According to r2SCAN, tetragonal CaLi2GeO4 (space group I-42m, #121) has a field gradient Vzz (Li) of 0.30 ×10²¹ V/m², a field gradient's asymmetry (Li) of 0.00, a quadrupole coupling size (Li) of 0.288 MHz, a highest NQR line (Li) of 0.144 MHz, a field gradient Vzz (Ca) of 1.74 ×10²¹ V/m² and a field gradient's asymmetry (Ca) of 0.00.
According to r²SCAN+rVV10, defect stannite In2ZnSe4 (space group I-42m, #121) has a field gradient Vzz (Zn) of 0.69 ×10²¹ V/m², a field gradient's asymmetry (Zn) of 0.00, a quadrupole coupling size (Zn) of 2.05 MHz, a highest NQR line (Zn) of 0.615 MHz, a field gradient Vzz (In) of -1.16 ×10²¹ V/m² and a field gradient's asymmetry (In) of 0.00.
At the r²SCAN+rVV10 level, tetragonal ordered CaSe0.75S0.25 (space group P4/mmm, #123) shows a field gradient Vzz (S) of -0.64 ×10²¹ V/m², a field gradient's asymmetry (S) of 0.00, a quadrupole coupling size (S) of 1.08 MHz and a highest NQR line (S) of 0.540 MHz.
At the r²SCAN+U level, trigonal W2VTlO8 (space group P-3m1, #164) shows a field gradient Vzz (Tl) of -8.85 ×10²¹ V/m², a field gradient's asymmetry (Tl) of 0.00, a field gradient Vzz (V) of 7.93 ×10²¹ V/m², a field gradient's asymmetry (V) of 0.07, a quadrupole coupling size (V) of 9.98 MHz and a highest NQR line (V) of 2.14 MHz.